When the reaction MoCl5 → MoCl4* + Cl* at a full inhibitor layer of dichlorodimethylsilane (bound by SiMe2Cl2 + H* → SiC2H6Cl* + HCl; 3.6 per nm²) on a-Al2O3 with a surface OH coverage of 7.2 per nm² (1.11 nm² cell) is calculated with optB88-vdW//r2SCAN+rVV10 (remark: not checked against measurements; a surface atom is drawn up, over an unknown barrier; an inhibitor lifts off the surface, over an unknown barrier; includes a rearrangement of the surface; one patch of a glass that a learned potential made; other bonds change too; the slab has a lower form; the top may be a constrained point on the way into the layer), the saddle-point energy relative to the isolated reactants is 2.72 eV and the transition-state destabilization by the inhibitor (positive if raised), inhibited minus uninhibited surface at their respective best sites is 4.30 eV.

When the reaction Ru(dmbd)(CO)3 → C9H9O3Ru* + H* (by C-H scission; Ru(dmbd)(CO)3 = tricarbonyl(2,3-dimethylbutadiene)ruthenium) at a full inhibitor layer of ethanol (bound by EtOH → C2H5O* + ½ H2; 5.7 per nm²), less one molecule per cell, on clean (0001) surface of ruthenium (1.57 nm² cell) is calculated with rev-vdW-DF2//r2SCAN+rVV10 (remark: not checked against measurements; an unconfirmed saddle; the inhibitors move aside, over an unknown barrier), the saddle-point energy relative to the isolated reactants is 1.25 eV, the E_TS − E_IS, with the adsorbed state as initial state (IS) is 1.58 eV and the transition-state destabilization by the inhibitor (positive if raised), inhibited minus uninhibited surface at their respective best sites is 4.43 eV.

We ran ωB97M-V//r2SCAN+rVV10 on the reaction O-H* + Ru(dmbd)(CO)3 → O-Ru(CO)3(dmbd·H)* (Ru(dmbd)(CO)3 = tricarbonyl(2,3-dimethylbutadiene)ruthenium) at a full inhibitor layer of trimethoxy(propyl)silane (bound by Si(nPr)(OMe)3 + H* → SiC5H13O2* + CH4O; 2.8 per nm²), less one molecule per cell, on a-SiO2 with a surface OH coverage of 4.1 per nm² (1.45 nm² cell) (remark: not checked against measurements; an unconfirmed saddle; one patch of a glass that a learned potential made; the slab has a lower form) and found that its saddle-point energy relative to the isolated reactants is 1.13 eV and its E_TS − E_IS, with the adsorbed state as initial state (IS) is 2.06 eV.

We ran rev-vdW-DF2 on r2SCAN+rVV10 geometries on the reaction Si-O + H2 → Si-H + H-O of one molecule with one Si-O bond in HfSiO4 in non-crystalline form (mean over 3 typical bonds) (remark: barely checked against measurements; a learned potential made the glass; probably about 0.2 eV too low, to judge by coupled cluster on molecules; the search is unsure in glasses with a metal; at some sites the attacked bond doesn't fully break; at some sites a higher saddle may lie on the way) and found that its saddle-point energy (isolated molecule + pristine glass taken as zero) is 2.51 eV and its energy barrier relative to the most stable pre-reaction complex at the bond is 2.55 eV.

We ran HSE06-D3(BJ)//r2SCAN+rVV10 on the reaction [C11H19O2]* + Ru(tmm)(CO)3 → [C11H19O2]Ru(tmm)(CO)2* + CO (Ru(tmm)(CO)3 = tricarbonyl(trimethylenemethane)ruthenium) at a full inhibitor layer of 2,2,6,6-tetramethyl-3,5-heptanedione (enol) (bound by Hthd + NH2* → C11H19O2* + NH3; 1.7 per nm²), less one molecule per cell, on amorphous Si3N4 with 4.3 NH2 and 4.3 NH per nm² (1.16 nm² cell) (remark: not checked against measurements; an unconfirmed saddle; its edge-sharing tetrahedra may be unusually reactive; one patch of a glass that a learned potential made; the reference layer relaxed to a lower form; the slab has a lower form) and found that its saddle-point energy relative to the isolated reactants is 1.53 eV and its E_TS − E_IS, with the adsorbed state as initial state (IS) is 2.32 eV.

When the reaction HfCp(NMe2)3 → Hf(C5H5)(NMe2)2* + NMe2* (HfCp(NMe2)3 = (cyclopentadienyl)tris(dimethylamido)hafnium) at a full inhibitor layer of trimethylamine (bound by NMe3 → C3H8N* + ½ H2; 3.4 per nm²) on bare W(110) (1.48 nm² cell) is calculated with optB88-vdW//r2SCAN+rVV10 (remark: not checked against measurements; from a constrained structure, not a true saddle), the saddle-point energy relative to the isolated reactants is 3.17 eV, the E_TS − E_IS, with the adsorbed state as initial state (IS) is 4.04 eV and the transition-state destabilization by the inhibitor (positive if raised), inhibited minus uninhibited surface at their respective best sites is 5.40 eV.

We ran rev-vdW-DF2//r2SCAN+rVV10 on the reaction [C2H5O]* + Mo(PhEt)2 → [C2H5O]Mo(PhEt)* + PhEt (Mo(PhEt)2 = bis(ethylbenzene)molybdenum) at a full inhibitor layer of ethanol (bound by EtOH → C2H5O* + ½ H2; 5.9 per nm²), less one molecule per cell, on clean (110) surface of molybdenum (1.54 nm² cell) (remark: not checked against measurements; from a constrained structure, not a true saddle; the reference layer relaxed to a lower form) and found that its saddle-point energy relative to the isolated reactants is 2.17 eV and its E_TS − E_IS, with the adsorbed state as initial state (IS) is 2.80 eV.

We ran optB88-vdW//r2SCAN+rVV10 on the reaction HfCpCl3 → HfCl3* + C5H5* (HfCpCl3 = trichloro(cyclopentadienyl)hafnium) on bare TiSi2(001) in the C54 phase (1.57 nm² cell) (remark: r2SCAN+rVV10 missed its lab check on barriers; a higher saddle may lie on the way; other bonds change too; the slab has a lower form) and found that its saddle-point energy relative to the isolated reactants is -2.40 eV.

When the reaction O-[C3H9Si]* + Ru(EtCp)2 → O-Ru(EtCp)* + [C3H9Si]EtCp (Ru(EtCp)2 = bis(ethylcyclopentadienyl)ruthenium) at a full inhibitor layer of (dimethylamino)trimethylsilane (bound by SiMe3(NMe2) + H* → SiC3H9* + C2H7N; 2.5 per nm²), less one molecule per cell, on a-HfO2 with a surface OH coverage of 6.7 per nm² (1.19 nm² cell) is calculated with optB88-vdW//r2SCAN+rVV10 (remark: not checked against measurements; a higher saddle may lie on the way; an unconfirmed saddle; one patch of a glass that a learned potential made), the saddle-point energy relative to the isolated reactants is 2.91 eV and the E_TS − E_IS, with the adsorbed state as initial state (IS) is 4.22 eV.

We ran r2SCAN+rVV10 on the reaction [C2H3O2]* + MoO2Br2 → Br* + [C2H3O2]MoO2Br* at a full inhibitor layer of acetic acid (bound by AcOH → C2H3O2* + ½ H2; 5.6 per nm²) on clean TiN(100) surface (1.78 nm² cell) (remark: not checked against measurements; from a constrained structure, not a true saddle; the constraint may raise the top) and found that its saddle-point energy relative to the isolated reactants is 0.37 eV.

When the reaction O-H* + HfCl4 → O-HfCl3* + HCl at a full inhibitor layer of acetic acid (bound by AcOH + OH* → C2H3O2* + H2O; 3.4 per nm²), less one molecule per cell, on W native oxide, modeled as a-WO3 with 4.1 OH/nm² (1.46 nm² cell) is calculated with rev-vdW-DF2//r2SCAN+rVV10 (remark: not checked against measurements; one patch of a glass that a learned potential made), the saddle-point energy relative to the isolated reactants is -0.29 eV, the transition-state destabilization by the inhibitor (positive if raised), inhibited minus uninhibited surface at their respective best sites is 0.31 eV and the energy of the adsorbed products relative to the separated reactants is -0.34 eV.